DFT results

Formula, Symmetry, System, Theory, Calculated energy gap [eV], experimental value
Rh2PdZn3, P4/mmm, -0.5% biaxial strain in the (100) plane, PBEsol+DMFT, 0.00, -
tetragonal silver aluminum ditelluride, P-4m2, -, hybrid DFT (HSE06), 1.45, "AgAlTe2 (chalcopyrite, I-42d): band gap = 2.27 eV (direct)"
TiPtGa, P63/mmc, -, hybrid DFT (HSE06), 0.00, -
stannite InMn2CuSe4, -, -, B3LYP, 2.08, -